| crystal | symmetry | system | method | mean NN distance [angstrom] | mean Ge-site bond distance (CN = 6) [angstrom] |
|---|---|---|---|---|---|
| MgMn<sub>2</sub>GeO<sub>6</sub> | R3 | cell parameters taken from MgMn<sub>2</sub>SnO<sub>6</sub> | DFT (r2SCAN) | 1.974 | 1.944 |